Calculated properties

## surface reaction O2(a) → 2 O(a) on rhodium (111) precovered with 1.9 MeCp per square nanometre, supercell area of 1.57 nm²
RPBE//rev-vdW-DF2 results
remark: not checked against measurements
energy change of the surface reaction, each species adsorbed on its own: -2.55 eV

## saturated AlN(10-10) with one Al–NH2 bond per topmost Al and one N–H bond per topmost N, band of the bend of NH bonded to three Al (the 4th highest in wavenumber of 4 such; 2 modes per cell) at the reacting site before the step N-H* + N-Hf(NH2)3* → (N)2Hf(NH2)2* + NH3 (earlier: HfCl4 binds at N-H and loses Cl as HCl, then NH3 replaces the grafted group's Cl with NH2, releasing HCl (three times)), 0.9 nm² surface cell
rev-vdW-DF2 results
remark: not checked against measurements
absolute IR intensity A per cell (E-field perpendicular to the surface): 3.8 km/mol

## amorphous Ru36Si54O10, melt-quenched
r2SCAN on PBEsol geometries results
remark: its elements have begun to separate, so it may depend on the cell's size; a learned potential made the glass
D(EF): 0.26 states/(eV atom)

## α-cristobalite SiO2(101) with 4.9 single silanols per nm², band of the O-H stretch of hydrogen-bonded OH bonded to Si (the 2nd highest in wavenumber of 3 such; one mode per cell) at the reacting site after the step O-SiMe3* + Sn(NMe2)4 → O-Sn(NMe2)3* + SiMe3(NMe2) (earlier: SiMe3(NMe2) binds at O-H and loses NMe2 as HNMe2), 1.6 nm² cell
r2SCAN+rVV10 results
remark: such values missed their lab check in r2SCAN+rVV10; the product may have lower forms
vibrational frequency in the harmonic approximation: 3216 cm-1
harmonic wavenumber after deuteration (H → D): 2352 cm-1

## gaseous La(NH2)(OiPr)2⁺, doublet, cation of: amidodiisopropoxolanthanum
ωB97X-D3(BJ) results
La–N interatomic distance: 2.647 angstrom
La–O distance (center to ligand): 2.102 angstrom
smallest angle subtended at lanthanum by its nitrogen and oxygen neighbours: 88 °
maximum bond angle θ(N-La-O): 90 °
O-La-O bond angle: 108 °

## beta-Ga2O3 (C2/m), Be on Ga's site next to Ca on Ga's site, charge 0, on the Ga site with 4 O at 1.84 to 1.87 Å and the Ga site with 6 O at 1.94 to 2.08 Å, atom: Be with 4 O at 1.57 to 1.72 Å, part of the defect
r2SCAN ΔSCF results
remark: such values missed their lab check, which had only other elements
Be 1s BE shift referenced to the beryllium-on-gallium defect with charge -1: 0.95 eV

## In2O3 (Ia-3) with Se on 3.12% of the In sites (9.5×10²⁰ cm⁻³), periodic array of neutral dopants, site beside 6 O, at the undoped r2SCAN lattice, site symmetry 1, no spin-orbit coupling
HSE06 on r2SCAN geometries results
remark: not checked against measurements; another form is close in energy, and other methods may prefer it
Ω_cell × rms electron–dopant matrix element Mkk′ for k and k′ 0.62 Å⁻¹ apart at 1.21 eV from the band edge: 100 eV Å³

## pristine (0001) surface of hexagonal La2O3, ordered monolayer of the thiol C8H18S (R-SH → RS* + H*, R = octyl, H* on a surface anion)
rev-vdW-DF2 results
remark: not checked against measurements; a small difference, which magnifies errors; at one density or more, includes a rearrangement of the surface
grafting energy per additional molecule between grafting densities of 2.99 and 3.74 nm⁻² (negative = favourable): -3.2 eV
grafting energy per additional molecule between grafting densities of 3.74 and 4.99 nm⁻² (negative = favourable): 0.1 eV

## slab of Pca2_1 Hf0.5Zr0.5O2(111) in contact on both sides with the (111) surface of short-circuited platinum electrodes, 6 cation planes thick, ordered alloy, fcc Pt strained to fit the film, abrupt single-domain model, polarization counted from cubic fluorite, with 1/2 N added for each outermost cation at its top interface, polarized away from the top interface
r2SCAN+rVV10 results
remark: not checked against measurements; an electrode reconstructed
out-of-plane polarization at the film center normalized to the bulk value: 82 %

## hafnium zirconate (Pc), complex formed by carbon replacing oxygen and scandium replacing hafnium (CO–ScHf), ordered alloy, ground-state structure in each charge state
DD-r2SCAN results
remark: the spin is unsure; not checked against measurements
relaxation volume of the defect with charge +1, electron chemical potential at the VBM: 3.3 Å³
trace of the relaxation volume tensor for q = +1, EF at the CBM: 5.5 Å³
slope of defect formation energy vs. (001) biaxial tensile strain, charge state +1, Fermi level at VBM: -52 meV/%
∂E_form/∂ε for [100] uniaxial loading with free lateral relaxation, tensile strain positive, charge +1, Fermi energy at the VBM: 25 meV/%

## a Ge dangling bond (backed by two O and one Ge) near the interface of GeO2 on Ge(001) (model 2), 1.1 Å into the amorphous GeO2 from interface 1, total charge 0, reaction: Ge-H → bare Ge + H on a nearby anion
DFT-HSE06 results
remark: one path at one site in one model; an end point may not be fully relaxed; the products have a lower arrangement; not checked against measurements
activation energy for the reverse reaction, Ea,r: 0.11 eV
reaction energy: 1.01 eV

## platinum monosilicide (Pnma), MnP structure with b < a < c, sheared on the (101) plane in the [010] direction, remaining stresses relaxed to zero
DFT-r2SCAN results
remark: in r2SCAN the structure is unstable, or nearly so, even before it's strained
true shear stress at a shear strain of 1.4%: 0.94 GPa
true shear stress at a shear strain of 3.5%: 2.29 GPa
true shear stress at a shear strain of 7%: 4.24 GPa
true shear stress at a shear strain of 10.5%: 5.68 GPa
true shear stress at a shear strain of 12.2%: 6.16 GPa
true shear stress at a shear strain of 14%: 6.41 GPa

## Sn (I41/amd), white-tin-type structure, in shear on (010) along [100], other stresses relaxed
DFT-PBEsol results
remark: the structure may change to another form before the highest stress
true shear stress at a shear strain of 7.9%: 1.49 GPa
true shear stress at a shear strain of 8.3%: 1.55 GPa
true shear stress at a shear strain of 8.8%: 1.61 GPa
true shear stress at a shear strain of 10.5%: 1.81 GPa
true shear stress at a shear strain of 12.2%: 1.94 GPa
true shear stress at a shear strain of 14%: 2.00 GPa

## CH3OH* → CH3* + OH* on Ru(0001) precovered with 5.9 Cl atoms/nm², supercell area of 1.02 nm²
harmonic transition-state theory on rev-vdW-DF2 results
remark: this method missed its lab check on clean surfaces' barriers
log10(k1/s⁻¹), forward step, T = 200 °C: -7.4
log10(k1/s⁻¹), forward step, T = 300 °C: -3.8
log10(k1/s⁻¹), forward step, T = 400 °C: -1.2
300 °C reverse rate constant per site at unit coverages, log10(k/s⁻¹): -5.0
log10 of the reactive sticking coefficient at 300 °C, neglecting site blocking by the layer: -13.2

## amorphous In-Ga oxide (In:Ga = 1:2), Ga atom (bonded to 5 O at 1.88 to 2.03 Å), defect-free, quenched sample 5
DFT-r2SCAN results
remark: such values missed their lab check; a learned potential made the glass
nuclear quadrupole coupling constant C_Q of ⁷¹Ga: -14.3 MHz
quadrupolar asymmetry parameter ηQ: 0.34

## amorphous ternary oxide containing indium and zinc in a mole ratio of 1 to 3, O atom (bonded to 1 In and 3 Zn; 2.41 Å from the defect) at an O vacancy holding two H (charge 0; as two H on metals; the missing O was bonded to 3 In and 1 Zn; nearest metals In at 1.7 Å, Zn at 2.3 Å, In at 2.4 Å, In at 2.7 Å and In at 3.6 Å)
DFT-r2SCAN results
remark: such values missed their lab check; a learned potential made the glass
¹⁷O quadrupole coupling C_Q (eQV_zz/h): 3.12 MHz
quadrupolar asymmetry parameter ηQ: 0.49

## CoSi2 (Fm-3m), added In atom, having taken the site of one Si, which it pushed off
RPBE results
remark: not checked against measurements; a lower pair with a displaced host atom isn't counted
defect formation energy relative to the lowest-energy In site at the Co-rich limit where a native defect becomes spontaneous: 1.39 eV
defect formation energy relative to the lowest-energy In site at the Si-rich limit where a native defect becomes spontaneous: 0.94 eV
defect formation energy relative to the lowest-energy In site, with chemical potentials halfway between their extremes: 1.16 eV

## clean (111) surface of palladium, surface Pd atom (bonded to 9 Pd, and to W of the adsorbate; 0.1 Å above the adsorbate-free surface's top heavy atom; one of 2 alike) beside the adsorbed product of the step WCl5 → WCl4* + Cl*, surface concentration Γ = 0.95 nm⁻²
r2SCAN on r2SCAN+rVV10 geometries results
remark: the product may have lower forms
ground-state Bader charge of Pd: 0.01 e
q_Bader(Pd) with the core hole (hole charge included): 0.22 e
max–min spread in initial-state Pd 3d5/2 chemical shifts among like atoms: 0.09 eV

## Si diffusion along the Σ3(112)[1-10] symmetric tilt GB in bcc W
DFT-r2SCAN results
remark: this method missed its lab check
Si_W–V_W pair migration barrier along [1-10]: 2.16 eV
Si_W–V_W pair migration barrier along [11-1]: 2.08 eV

## Ru substituting for Al at the coincidence interface of Al3Sc(111) with Ti(0001), one solute atom per 0.87 nm², matched at 1:4 surface cells, rotated by 0°, Ti strained by -1.6% and -1.6%
DFT-r2SCAN results
remark: not checked against measurements; an idealized interface, with no sites tried inside the Ti; the conductor would break within itself first
free-surface segregation energy from a substitutional site in bulk Al3Sc (negative if bound), solute on the Al3Sc fracture surface: 0.39 eV

## gas-phase protolysis Mo((CH3)3CN)2(N(CH3)2)2 + HCOOH → Mo((CH3)3CN)2(N(CH3)2)(HCOO) + HN(CH3)2
ωB97X-D3(BJ) results
r_Mo–O (new bond in product 1): 2.04 angstrom
Mayer bond order (MBO) of the newly formed Mo–O bond in the first product: 0.77
Hirshfeld partial charge on the Mo atom of the first product: 0.79 e
H-N distance (new bond, second product): 1.01 angstrom
Mayer bond index for the H-N bond formed in the second product: 0.98

## Si0.5Ge0.5(100)-(2×1) with one H per dimer atom plus 0.8 additional O per nm², recoil ejection of SiH from the surface, kick along the outward normal to the group SiH as a whole, which has 1 Si-Si, 1 Si-Ge and 1 Si-O bonds to the surface and whose Si lies 1.38 Å below the highest atom, 1.22 nm² cell at 0 K
r2SCAN molecular dynamics results
remark: not checked against measurements
estimated final outward KE of escaped SiH following a recoil of 11.85 eV: 0.83 eV

## diamond cubic elemental silicon, complex formed by a substitutional arsenic dopant and a substitutional platinum dopant (AsSi–PtSi), total spin moment of 1 μB in the 0 charge state and 2 μB in the -1 charge state
DD-r2SCAN results
remark: the spin is unsure; such values missed their lab check
0 K emission peak width (FWHM) for capture of a VBM hole by the -1 charge state: 0.12 eV

## reaction Ru(acac)2(CO)2* → Ru(acac)(CO)2* + acac* on Al-terminated RuAl(100) precovered with 2.5 CH3 per nm², 1.61 nm² cell, acac: acetylacetonate
RPBE//rev-vdW-DF2 results
activation energy (Ea) relative to the adsorbed reactant state: 0.92 eV